First-principles data

Cd2TeCl2 [P-3m1] was studied in rev-vdW-DF2, where its bulk modulus equals 29 GPa.